First-principles data

hexagonal Nb<sub>3</sub>MgO<sub>6</sub> (P6<sub>3</sub>22, No. 182) / DFT-r2SCAN / average volume per atom: 11.9 A^3/atom
monoclinic Ru<sub>2</sub>MgO<sub>5</sub> (P2<sub>1</sub>/c, No. 14) / DFT-r2SCAN / average volume per atom: 10.2 A^3/atom
monoclinic SnSc<sub>2</sub>O<sub>5</sub> (P2<sub>1</sub>/c, No. 14), no spin / r²SCAN+rVV10 / average volume per atom: 11.9 A^3/atom
cubic Ra<sub>4</sub>NaB<sub>3</sub>N<sub>6</sub> (Im-3m, No. 229) / DFT-r2SCAN / average volume per atom: 19.1 A^3/atom
triclinic Na<sub>14</sub>Se<sub>3</sub>P<sub>4</sub>O<sub>16</sub> (P1, No. 1) / DFT-r2SCAN / average volume per atom: 13.9 A^3/atom
tetragonal CdRu<sub>3</sub>W<sub>3</sub> (P4/nmm, No. 129) / DFT-r2SCAN / average volume per atom: 15.8 A^3/atom
cubic NiAcO<sub>3</sub> (Pm-3m, No. 221) / r²SCAN+U / average volume per atom: 11.9 A^3/atom
monoclinic TaHfGa<sub>2</sub>N<sub>5</sub> (Pm, No. 6) / DFT-r2SCAN / average volume per atom: 11.5 A^3/atom
monoclinic Sn<sub>2</sub>TiAs<sub>4</sub> (C2/m, No. 12) / r²SCAN+rVV10 / average volume per atom: 22.0 A^3/atom
triclinic ScHfC<sub>2</sub>N<sub>5</sub> (P-1, No. 2) / r²SCAN+rVV10 / average volume per atom: 13.3 A^3/atom
monoclinic MoCuO<sub>3</sub> (C2/c, No. 15) / DFT-r2SCAN / average volume per atom: 11.8 A^3/atom
Pt2WO5 (P1) / DFT-r2SCAN / average volume per atom: 13.4 A^3/atom